First-principles data

alpha-Al2O3 (space group R-3c), Ag_Al, charge +1, spin 1/2, about C1 symmetry, nucleus: Al with 6 O at 1.82 to 1.99 Å, 2.85 Å from the atom with the most spin
functional: DD-PBE0 on HSE06 geometries
remark: the isotropic part lacks core polarization
²⁷Al isotropic hyperfine coupling constant: -7.48 MHz
²⁷Al dipolar hyperfine coupling b (A∥ = a_iso + 2b): 0.41 MHz